First-principles data

Formula & Functional & Remark & Result \\
\hline
interface between W(110) and Nb$_2$C(01$\bar{1}$2) & r²SCAN+rVV10 & - & work of separation 4.19 J m⁻²; work of adhesion (capped at twice the metal surface energy) 4.19 J m⁻²; wetting angle 85.9 degrees; interfacial separation 1.77 Å \\
Ca$_3$SnO(110) covered by AlSb(110) & r²SCAN+rVV10 & - & work of separation 0.952 J m⁻²; shortest interatomic distance across the interface 2.71 Å; interface dipole potential 2.34 eV \\
MgO(100) covered by Re(10$\bar{1}$1) & r²SCAN+rVV10 & this method failed a lab check: work of separation & work of separation 1.32 J m⁻² \\
AgI(100) covered by rhombohedral CuAlO$_2$(01$\bar{1}$2) & r²SCAN+rVV10 & - & work of separation 0.358 J m⁻²; shortest interatomic distance across the interface 2.56 Å; interface dipole potential -0.647 eV \\
monoclinic HfZrO$_4$(10$\bar{2}$) [ferroelectric hafnia (210)] covered by hexagonal GaN(11$\bar{2}$0) & r²SCAN+rVV10 & - & work of separation 1.62 J m⁻²; shortest interatomic distance across the interface 1.90 Å; interface dipole potential 0.699 eV \\
InGaN$_2$(010) [wurtzite (10-10)] covered by AuSn(10$\bar{1}$0) & r²SCAN+rVV10 & this method failed a lab check: work of separation & work of separation 1.82 J m⁻² \\
CuInSe$_2$(101) covered by InGaSb$_2$(100) [zincblende (110)] & r²SCAN+rVV10 & - & work of separation 0.697 J m⁻²; shortest interatomic distance across the interface 2.66 Å; interface dipole potential -0.579 eV \\
cubic CdS(100) covered by ZnGa$_2$Te$_4$(100) & r²SCAN+rVV10 & - & work of separation 1.50 J m⁻²; shortest interatomic distance across the interface 2.25 Å; interface dipole potential -0.791 eV \\
orthorhombic CsPbBr$_3$(010) covered by YMg(110), lattice match 2 & r²SCAN+rVV10 & this method failed a lab check: work of separation & work of separation 1.50 J m⁻² \\
Ga$_2$Se$_3$(010) covered by BaO(100) & r²SCAN+rVV10 & - & work of separation 0.810 J m⁻²; shortest interatomic distance across the interface 1.81 Å; interface dipole potential -2.50 eV \\
P63/mmc Be(10-10) on F-43m ZnS(110) & r²SCAN+rVV10 & this method failed a lab check: work of separation & work of separation 0.926 J m⁻² \\
Pm-3m LaPd3(100) on Im-3m Ta(100) & r²SCAN+rVV10 & - & work of separation 4.79 J m⁻²; shortest interatomic distance across the interface 2.57 Å; Φ(LaPd$_3$) − Φ(Ta) 0.877 eV \\